Q: What does r2SCAN give for a neutral Nb-on-Ti antisite in TiNb2 in I4/mmm (27-atom cell)?
A: The DOS within ~0.4 eV of E_F is 1.499 states/eV per atom.

Q: What does r2SCAN+SOC give for a neutral strontium vacancy in GePd₃Sr₂ in R3̄m (24-atom supercell)?
A: The DOS within ~0.4 eV of E_F is 0.333 states/eV per atom.